[MACE-MPA-0 (machine-learned potential)] LaYCu₂In₆ in #38: energy of formation = -0.31 eV/atom
[PET-MAD-S 1.6 (machine-learned potential)] Be₂Cd₃SeS₄ in #8: energy of formation = -0.90 eV/atom